According to PBEsol on HSE06 geometries, the hydrogen interstitial complexed with a nitrogen-site vacancy in disilicon dinitride oxide (Si<sub>2</sub>N<sub>2</sub>O) [Cmc2<sub>1</sub>, orthorhombic] (charge -1, spin 1/2, about C1 symmetry, nucleus: H with 1 Si at 1.54 Å, part of the defect, 1.54 Å from the atom with the most spin) (remark: this charge is never the stable one) has an isotropic ¹H hyperfine coupling a of 88.2 MHz, an axial ¹H hyperfine coupling b (A∥ = a + 2b) of -4.18 MHz and a net spin on the atom (in its Voronoi cell) of 0.123 electrons.
At the rev-vdW-DF2//r2SCAN+rVV10 level, the reaction Hf(MeCp)2Me2 → Hf(MeCp)Me2* + MeCp* (Hf(MeCp)2Me2 = dimethylbis(methylcyclopentadienyl)hafnium) on clean Pt(111) surface (1.07 nm² supercell) (remark: r2SCAN+rVV10 missed its lab check on barriers; a higher saddle may lie on the way; crowded by its periodic images; its electronic state is in doubt; the saddle may be that of another motion) shows a transition-state energy (relative to the separated reactants) of -1.67 eV.
According to r2SCAN+rVV10, the reaction MoCp2H2 → MoH(C5H5)2* + H* (MoCp2H2 = bis(cyclopentadienyl)dihydridomolybdenum) on hydroxylated m-ZrO<sub>2</sub>(-111) with 4.5 × 10¹⁴ bridging OH/cm² (1.33 nm² supercell) (remark: this method missed its lab check on barriers) has a transition-state energy (relative to the separated reactants) of 1.37 eV.
At the r2SCAN+rVV10 level, a 5-layer stack of WSe2 in AbA BcB CaC AcA CbC stacking (registry given bottom first, anions in caps) (remark: not checked against measurements) shows a mean electrostatic potential at layer 5's atoms minus layer 4's (from the bottom) of -53.9 mV and an electron transfer upward from layer 4 to layer 5 of 1.49 ×10¹² cm⁻².
According to rev-vdW-DF2, bilayer PtS<sub>2</sub> stacked AbC AcB with one layer rotated in plane by 180° (under -2% biaxial strain, stacking listed bottom to top, anions in uppercase) (remark: not checked against measurements) has an electrostatic potential step (vacuum above minus below) of 100.2 mV, an interlayer shear mode of rigid layers of 19.5 cm-1, an interlayer breathing mode of rigid layers of 29.0 cm-1 and a mean electrostatic potential at the upper layer's atoms minus the lower's of 92.5 mV.
At the r2SCAN level, a free-standing 1.16 nm thick (100) film of Ir [Fm-3m] (6 atomic layers, with 6.7 O atoms/nm² adsorbed in an ordered layer on the top face) shows a density of states at the Fermi level (per atom of the conductor) of 1.06 states/(eV atom).
At the ωB97M-V//ωB97X-D3(BJ) level, the gas-phase dissociation ZrF4(NHMe2)⁺ (in loosely held pieces) → ZrF4⁺ + HNMe2 (remark: not checked against measurements) shows a dissociation energy at 0 K of 6.03 eV.
According to r2SCAN, Ni substituting for Al at the Σ5 (210)[001] symmetric tilt grain boundary in CsCl-type NiAl (substituting for Al 3.5 Å from the boundary plane, one antisite atom per 0.73 nm²) (remark: not checked against measurements) has a segregation energy from a substitutional site in bulk NiAl (negative if bound) of -0.03 eV.